## gaseous AuMe(C2H4)⁻, doublet, anion of: (ethylene)(methyl)gold
ωB97X-D3(BJ) results
minimum center–ligand bond length r(Au–C): 2.096 Å
maximum centre-to-ligand Au–C distance: 2.909 Å
C-Au-C2H4 angle: 163 degrees